Simulation summary

At the PBEsol level, Sc3As2S (space group Immm) (-1% biaxial strain in the (100) plane) (remark: doubtful: the average over energy may be far from the value at the Fermi level itself, and can even change the other way) shows a near-Fermi-level density of states (DOS, window half-width ≈ 0.2 eV) of 0.291 states/eV per atom.

According to WC, MgScNO (space group P4/mmm) (+2.4% uniaxial strain along [001]) has a total energy per atom referenced to zero strain of 5.255 meV atom⁻¹ and a σ_uniaxial (tensile > 0) of 6.196 GPa.

According to r2SCAN, Cu2SiSe3 (space group Cc) (remark: without LO-TO splitting) has a highest optical phonon frequency at Γ of 430 cm⁻¹.

At the PET-MAD-S 1.6+D3(BJ) (machine-learned potential) level, GaOsNbCa (space group F-43m, No. 216) shows a G_VRH of 47.82 GPa, a Young's modulus E in the Hill approximation of 130.6 GPa, an elastic stiffness c11 of 215.1 GPa, an elastic stiffness c12 of 134.8 GPa, an elastic stiffness c44 of 53.72 GPa and a Poisson's ratio from the Hill-averaged bulk and shear moduli of 0.365.

According to HSE06, PbSb2Te4 (space group R-3m, No. 166) has a theoretical Eg of 0.65 eV.

According to TM, Pb3Sn2Se2Te3 (space group R3m, No. 160) has a theoretical min. direct gap of 0.355 eV.

At the r2SCAN level, BaPbGa2Al2Se8 (space group P422) shows a volume of 27.9 Å³/atom.

According to rVV10+SOC, Ga3InPSb3 (space group P3m1, No. 156) has an elastic stiffness c44 of 19.90 GPa, a Poisson's ratio from the Hill-averaged bulk and shear moduli of 0.269, an empirically estimated Vickers hardness of 3.679 GPa, a polycrystalline longitudinal elastic wave velocity vl of 3.907 km/s, a shear sound speed (polycrystalline) of 2.197 km/s and an elastic Debye temperature θD of 235.2 K.

At the r2SCAN+D3(BJ) level, Sb4O2S2TeSe (space group Cm, No. 8) shows a cell parameter a of 11.53 angstrom, a lattice parameter b of 4.101 angstrom, a unit cell dimension c of 10.39 angstrom, a crystallographic density Dx of 5.496 g/cm^3, a mean nearest-neighbour (NN) spacing of 2.328 angstrom and a cell angle beta (conventional cell) of 103.7 °.

According to WC, Cu2B2STeSe2 (space group C2, No. 5) has a CBM effective mass of 0.34 m0.

At the Stillinger-Weber (force field) level, HgZn5S3Se3 (space group P3m1) shows a G_VRH of 30.93 GPa, a Young's modulus E in the Hill approximation of 81.68 GPa, an elastic stiffness c11 of 114.4 GPa, an elastic stiffness c12 of 54.29 GPa, an elastic stiffness c13 of 53.51 GPa and an elastic stiffness c33 of 132.8 GPa.

At the LDA level, AuCs2Cl (space group Cmcm, No. 63) shows an elastic Debye temperature θD of 125.4 K.

According to PBEsol, TiNb3C4 (space group Cmmm, No. 65) has a bulk elastic modulus of 308 GPa.

According to PBEsol, In3GaAsPSb2 (space group Cm) (-0.5% biaxial strain in the (001) plane) has a frequency of the lowest Γ-point optical mode (negative values denote imaginary frequencies) of 33.70 cm⁻¹.

According to r2SCAN, SrScAu2Ga2 (space group P-3m1) (on the lattice of SrYAu2Ga2) has a frequency of the lowest Γ-point optical mode (negative values denote imaginary frequencies) of 55.87 cm⁻¹.

At the WC level, ScGaCu2Te4 (space group I-4, No. 82) shows a CBM effective mass of 0.58 m0.